GeSi₅N₈ (F4̄3m, no. 216) by HSE06@PBE → computed smallest direct gap 4.871 eV
AlGa₃P₄ (P4̄3m, no. 215), (001) biaxial strain, ε = -3% by DFT-PBEsol → computed smallest direct gap 1.222 eV
KCsClI (P4/mmm, no. 123), pressurized to 0.5 GPa by HSE06@PBE → computed smallest direct gap 4.980 eV
CsAuO (Cmcm, no. 63) by GW (G₀W₀@PBE) → computed smallest direct gap 2.351 eV